{"compound": "reaction Ru(EtCp)(dmpd)* + H* → Ru(EtCp)* + Hdmpd* on Ru(0001) precovered with 5.0 H per nm²", "system": "1.59 nm² cell, Hdmpd: 2,4-dimethyl-1,3-pentadiene, dmpd: 2,4-dimethylpentadienyl", "method": "harmonic transition-state theory on RPBE//rev-vdW-DF2", "remark": "the barrier may be too high, as the path starts above the reactants' lowest state; the search may have missed a lower arrangement of the layer; the barrier may be too low, as DFT didn't follow the whole path; DFT didn't follow the whole path; may be too fast, as any rise to the separated fragments isn't counted", "common logarithm of the rate constant of the forward reaction in s⁻¹ per site, at 200 °C and unit coverages": -4.6, "common logarithm of the rate constant of the forward reaction in s⁻¹ per site, at 300 °C and unit coverages": -1.5, "common logarithm of the rate constant of the forward reaction in s⁻¹ per site, at 400 °C and unit coverages": 0.7}
{"compound": "reaction RhCp(CO)2* → Rh(CO)2* + (Cp)* on Rh(111) precovered with 1.3 (Cp) per nm²", "system": "1.57 nm² cell", "method": "harmonic transition-state theory on RPBE//rev-vdW-DF2", "remark": "it may split as it lands; DFT didn't follow the whole path; may be too fast, as any rise to the separated fragments isn't counted", "200 °C forward rate constant, log10(k/s⁻¹)": 4.2, "300 °C forward rate constant, log10(k/s⁻¹)": 5.7, "400 °C forward rate constant, log10(k/s⁻¹)": 6.7}
{"compound": "CCHCHCCCHO* → CCHCHCCCO* + H* on Ir(211)", "method": "harmonic transition-state theory on RPBE//rev-vdW-DF2", "200 °C forward rate constant, log10(k/s⁻¹)": 8.2, "300 °C forward rate constant, log10(k/s⁻¹)": 9.3, "400 °C forward rate constant, log10(k/s⁻¹)": 10.0, "log10 k_b (s⁻¹ per site, unit coverages) at 300 °C": 4.9}
{"compound": "reaction Mo((CH3)3CN)2(N(CH3)2)(NH)* → Mo((CH3)3CN)2(N(CH3)2)N* + H* on Mo/N-terminated β-Mo2N(001)", "method": "harmonic transition-state theory on rev-vdW-DF2", "remark": "this method missed its lab check on barriers; the program warned about an electronic state", "200 °C forward rate constant, log10(k/s⁻¹)": 1.5, "300 °C forward rate constant, log10(k/s⁻¹)": 3.5, "400 °C forward rate constant, log10(k/s⁻¹)": 5.0, "log10 k_b (s⁻¹ per site, unit coverages) at 300 °C": 3.2}
{"compound": "elementary step HBr(ads) + O(ads) → OH(ads) + Br(ads) on Mo(321)", "method": "harmonic transition-state theory on rev-vdW-DF2", "remark": "this method missed its lab check on barriers", "common logarithm of the rate constant of the forward reaction in s⁻¹ per site, at 200 °C and unit coverages": 11.4, "common logarithm of the rate constant of the forward reaction in s⁻¹ per site, at 300 °C and unit coverages": 11.7, "common logarithm of the rate constant of the forward reaction in s⁻¹ per site, at 400 °C and unit coverages": 11.8, "log10 k_b (s⁻¹ per site, unit coverages) at 300 °C": -4.2}
{"compound": "elementary step (CH3)3CN* + O* → CH3C(CH2)(CH3)N* + OH* on W(110)", "method": "harmonic transition-state theory on RPBE//rev-vdW-DF2", "common logarithm of the rate constant of the forward reaction in s⁻¹ per site, at 200 °C and unit coverages": -5.7, "common logarithm of the rate constant of the forward reaction in s⁻¹ per site, at 300 °C and unit coverages": -2.6, "common logarithm of the rate constant of the forward reaction in s⁻¹ per site, at 400 °C and unit coverages": -0.4, "log10 k_b (s⁻¹ per site, unit coverages) at 300 °C": 8.0}